Simulation summary

crystal; space group; method; remark; result
Ga4Al2P5Sb; P3m1; HLE17; doubtful: the gap is so narrow that the bands may be inverted; hole effective mass (harmonic mean over directions) 0.333 mₑ
Mg4SSe2Te; R3m; PBEsol; -; "hole effective mass (harmonic mean over directions) 0.471 mₑ; Hill shear modulus 14.45 GPa; Young's modulus (Voigt–Reuss–Hill average) 39.20 GPa; C11 70.10 GPa; C12 35.21 GPa"
SrTeSO6; R3, #146; PBEsol; doubtful; hole effective mass (harmonic mean over directions) 4.290 mₑ
K4SSe; C2/m; HSE06; doubtful; hole effective mass (harmonic mean over directions) 1.034 mₑ